DFT results

| Crystal | Symmetry | Case | Functional | Result |
|---|---|---|---|---|
| baddeleyite (zirconia) | - | point defect Mg_Zr, net charge -2 e | r²SCAN | separation between magnesium and its 7th closest neighboring oxygen atom 2.51 Å; k_stretch(Mg–O) for the 7th nearest O -1.7 eV/Å² |
| ZnInGaO₄ (indium gallium zinc oxide) | R3m | point defect Mgᵢ, ordered cell, defect charge +2 | r²SCAN | Mg–O distance to the 3 nearest O neighbors 2.06 Å; Mg–O bond-stretching force constant (3 nearest O neighbours) 2.7 eV/Å²; distance from Mg to each of its 4th through 6th closest O neighbors 2.22 Å; radial spring constant between magnesium and the 4th to 6th closest oxygen atoms -0.2 eV/Å²; Mg–Zn distance to the 3 nearest Zn neighbors 2.44 Å; Mg–Zn bond-stretching force constant (3 nearest Zn neighbours) 5.5 eV/Å² |